Calculated properties

BaW2O6 (P-31m) | DFT (PBEsol) | formation energy -2.32 eV atom⁻¹